compound & space group & functional & remark & heat of formation [eV/atom] \\
\hline
rhombohedral K$_{3}$Ag$_{3}$Bi$_{2}$ & R-3m & PBEsol & - & -0.2 \\
tetragonal Al$_{2}$SnSe & I-42d & LDA & doubtful: it includes the strain energy of another functional's geometry & -0.2 \\
tetragonal Ti$_{3}$Zn$_{2}$In & P4/mmm & HSE06 & - & -0.2 \\
tetragonal ScPd$_{5}$Si & P4/mmm & PBEsol+SOC & doubtful: it includes the strain energy of another functional's geometry & -0.8 \\
Sc3Cu2Sn3 & P-62m & GAM & - & -0.4 \\
tetragonal Hf$_{2}$Mo & I4/mmm & HSE06 & - & 0.0 \\
VMo2B2 & P4/mbm & LDA & - & -0.6 \\
cubic Ni$_{4}$InSn$_{7}$ & P-43m & HSE06 & - & -0.2 \\
monoclinic LaMg$_{2}$Zn$_{2}$ & C2/m & LAK & doubtful: it includes the strain energy of another functional's geometry & -0.2 \\
Sr2AsCl & R-3m & PBEsol & - & -1.7 \\
BeCd3Te4 & I-42m & PET-OMAD-S (machine-learned potential) & - & -0.4 \\
rhombohedral PbHfO$_{3}$ & R3c & SevenNet-0 (machine-learned potential) & - & -2.6 \\
orthorhombic PbHg$_{3}$S$_{2}$Te$_{2}$ & Amm2 & HSE06 & - & -0.3 \\
K2Pt3Se4 & Fmmm & PBEsol & - & -0.6 \\
Sn5GeSi4 & Imm2 & PET-MAD-S 1.6 (machine-learned potential) & - & 0.1 \\
monoclinic AgZnInSe$_{3}$ & Cm & PBEsol & - & -0.5 \\
tetragonal BaRa$_{2}$PbF$_{8}$ & P4/mmm & PET-MAD-S 1.6 (machine-learned potential) & - & -3.8 \\
tetragonal Ga$_{2}$GeS & I-42d & HSE06 & - & -0.4 \\
orthorhombic HfTaTi$_{2}$N$_{4}$ & Cmmm & LDA & - & -2.0 \\
rhombohedral Y$_{2}$SnSe & R-3m & SCAN+rVV10 & doubtful: it includes the strain energy of another functional's geometry & -1.5 \\
tetragonal TaZr$_{3}$CN$_{3}$ & P4mm & r2SCAN & - & -1.5 \\
orthorhombic Li$_{2}$ZrGeN$_{2}$O$_{2}$ & Pmm2 & r2SCAN+D3(BJ) & - & -1.7 \\
rhombohedral CdZn$_{5}$Se$_{6}$ & R3m & HSE06 & doubtful: it includes the strain energy of another functional's geometry & -0.8 \\
stannite Cu$_{2}$CdGeTe$_{4}$ & - & r2SCAN+D3(BJ)-ATM+SOC & - & -0.2 \\
trigonal RbHgBiCl$_{6}$ & P312 & PBEsol+D3(BJ) & doubtful: it includes the strain energy of another functional's geometry & -1.2 \\
tetragonal Li$_{2}$CaTiO$_{4}$ & I-42m & HSE06 & - & -2.8 \\
Ba3PtO4 & I4/mmm & GAM & - & -1.8 \\
Hf2InC & R3m & r2SCAN+rVV10 & - & -0.8 \\
tetragonal CrCoPd$_{2}$ & P4/mmm & RPA@PBEsol & doubtful: it includes the strain energy of another functional's geometry & 0.0 \\
Y2Fe4SnSi3 & Amm2 & PET-OMat-S (machine-learned potential) & - & -0.5 \\
trigonal BaSrCa$_{2}$O$_{2}$Te$_{2}$ & P3m1 & MACE-MPA-0 (machine-learned potential) & - & -2.1 \\
tetragonal NbPd & P4/nmm & PBEsol & - & -0.3 \\